{"compound": "4H-SiC", "space_group": "P63mc", "system": "B on C's site next to a vacancy of C, 4H polytype, charge 0, spin 1/2, on the quasi-cubic site of C and the quasi-cubic site of C, about C1 symmetry, nucleus: C with 4 Si at 1.86 to 1.90 Å, 1.86 Å from the atom with the most spin", "method": "PBEsol on HSE06 geometries", "A_iso(¹³C) [MHz]": 18.0, "dipolar part of the ¹³C hyperfine interaction, (A∥ − A_iso)/2 [MHz]": 2.77, "Voronoi spin population of the atom [electrons]": 0.031}
{"compound": "C", "space_group": "Fd-3m", "system": "vacancy of C next to interstitial H, charge 0, spin 3/2, about C3v symmetry, nucleus: C with 3 C at 1.49 Å, with the most spin, mean of 3 alike", "method": "r²SCAN on HSE06 geometries", "remark": "a state with opposed spins is lower; not HSE06's ground state; in a test radical the isotropic part was over 25% off the all-electron value", "A_iso(¹³C) [MHz]": 79.3, "dipolar part of the ¹³C hyperfine interaction, (A∥ − A_iso)/2 [MHz]": 25.4}
{"compound": "beta-Si3N4", "space_group": "P63/m", "system": "C on N's site, charge 0, spin 1/2, on the N site with 3 Si at a mean 1.73 Å, about C3h symmetry, nucleus: C with 3 Si at 1.81 Å, part of the defect and with the most spin", "method": "PBEsol on HSE06 geometries", "A_iso(¹³C) [MHz]": 44.7, "dipolar part of the ¹³C hyperfine interaction, (A∥ − A_iso)/2 [MHz]": 59.0, "Voronoi spin population of the atom [electrons]": 0.654}